Computed values

LaMoO3 (Pnma), temperature: 300 by Boltzmann equation in r²SCAN+U → mean width of the phonons, as a share of their frequency, at 300 K by the Boltzmann equation in r2SCAN+U 2.20 %, share of the lattice thermal conductivity that is tunnelling between modes at 300 K by the Boltzmann equation in r2SCAN+U 7.15 %